ScNbNi2Sn2 (space group I-42d, #122) by r2SCAN+rVV10 -> enthalpy of formation -0.6 eV per atom
Ti3Se2S4 (space group C2/m, #12) by r2SCAN+D4 -> enthalpy of formation -1.4 eV per atom
S4N2 (space group P42nm) by DFT (r2SCAN) -> enthalpy of formation 0.5 eV per atom
TlGaSe2 (thallium gallium selenide) (space group I4/mcm, #140) by DFT (r2SCAN) -> enthalpy of formation -0.7 eV per atom
Ba4Zr3S10 (space group P2_1/c, #14) by r2SCAN+rVV10 -> enthalpy of formation -2.2 eV per atom
NaSmS2 (space group R-3m) by DFT (r2SCAN) -> enthalpy of formation -2.1 eV per atom
MnFe3Al4 (space group P4/mmm, #123) by DFT (PBEsol) -> enthalpy of formation -0.3 eV per atom
HgGeS (space group P21/m) by r2SCAN+rVV10 -> enthalpy of formation -0.1 eV per atom
η-Mo3Mn3C by DFT (r2SCAN) -> enthalpy of formation 0.0 eV per atom
Ag4HgGe2S7 (space group Cc, #9) by r2SCANh -> enthalpy of formation -0.3 eV per atom
Nb4SiSb2 (space group I4/mcm, #140) by r2SCAN+rVV10 -> enthalpy of formation -0.5 eV per atom
Sm2Pt3Ga5 (space group Ibam, #72) by DFT (r2SCAN) -> enthalpy of formation -1.0 eV per atom
Sr2Sc2O5 (space group Cmce, #64) by hybrid DFT (HSE06) -> enthalpy of formation -3.1 eV per atom
Rh2TiSi (space group I4/mmm) by DFT (r2SCAN) -> enthalpy of formation -0.9 eV per atom
Na3CuO2 (space group P42/mnm) by DFT (r2SCAN) -> enthalpy of formation -1.3 eV per atom
Ga2BiAs (space group I-42d, #122) by HSE06+D3 -> enthalpy of formation -0.2 eV per atom